Calculated properties

compound	case	functional	remark	result
gaseous PtO	name: platinum monoxide	ωB97M-V//ωB97X-D3(BJ)	not checked against measurements; includes a large, rough spin-orbit shift	E(neutral) − E(anion) with both at the neutral equilibrium geometry 2.09 eV; adiabatic electron affinity (AEA) 2.10 eV; first VDE of the corresponding monoanion 2.17 eV
gaseous FeCp(CO)2	name: dicarbonyl(cyclopentadienyl)iron	PBE0-D3(BJ)//ωB97X-D3(BJ)	not checked against measurements; the double hybrid and the other functionals disagree	E(neutral) − E(anion) with both at the neutral equilibrium geometry 0.68 eV; adiabatic electron affinity (AEA) 1.12 eV; first VDE of the corresponding monoanion 1.29 eV
gaseous InMeI	name: iodo(methyl)indium	ωB97M-V//ωB97X-D3(BJ)	not checked against measurements; probably a little low, as the bonds to iodine come out too short	E(neutral) − E(anion) with both at the neutral equilibrium geometry 1.69 eV; first VDE of the corresponding monoanion 2.49 eV
gaseous BBr3	name: boron tribromide	CCSD(T)//ωB97X-D3(BJ)	not checked against measurements	E(neutral) − E(anion) with both at the neutral equilibrium geometry 0.28 eV; adiabatic electron affinity (AEA) 0.91 eV; first VDE of the corresponding monoanion 1.92 eV
gaseous CF3NO	name: trifluoronitrosomethane	CCSD(T)//ωB97X-D3(BJ)	not checked against measurements	E(neutral) − E(anion) with both at the neutral equilibrium geometry 0.69 eV; first VDE of the corresponding monoanion 2.34 eV
gaseous Rh(OH)	name: hydroxorhodium	PBE0-D3(BJ)//ωB97X-D3(BJ)	not checked against measurements; not a one-electron transition, so may not be a spectrum's first strong band	E(neutral) − E(anion) with both at the neutral equilibrium geometry 0.94 eV
gaseous SnCl2I2	name: dichlorodiiodotin	r2SCAN-D4//ωB97X-D3(BJ)	not checked against measurements; probably a little low, as the bonds to iodine come out too short	E(neutral) − E(anion) with both at the neutral equilibrium geometry 1.70 eV; first VDE of the corresponding monoanion 3.39 eV
gaseous Zr(NEtMe)2	name: bis(ethylmethylamido)zirconium	B2GP-PLYP-D3(BJ)//ωB97X-D3(BJ)	not checked against measurements; a ground state's spin is unsure; spin-contaminated	E(neutral) − E(anion) with both at the neutral equilibrium geometry 0.14 eV; adiabatic electron affinity (AEA) 0.30 eV